Simulation summary

Ga<sub>3</sub>P<sub>2</sub>As(100) (Imm2), 7.8 Å thick; GGA-PBE (remark: doubtful: it includes the strain energy of another functional's geometry); surface energy γ 0.66 J m⁻²